Computed values

compound; symmetry; system; method; S-wave velocity of the polycrystalline material [km/s]; θ_D from elastic constants [K]
CoPdAs; Pnma; -; LDA; 2.522; 361.1
YCu2BiO2Se2; Cmm2; Cmm2-type ordering; SevenNet-0 (machine-learned potential); 1.819; 236.3
CaLaGaGe; Amm2; -; PBEsol; 2.567; 287.8
BaPtP6; C2/m; -; r²SCAN; 2.492; 291.0